Simulation summary

With DFT (LDA), we obtain for a neutral carbon interstitial in GaIr7 (Fm-3m) (32-atom host supercell, Ga-rich regime) (remark: doubtful: it includes the strain energy of another functional's geometry) a formation energy of 2.31 eV.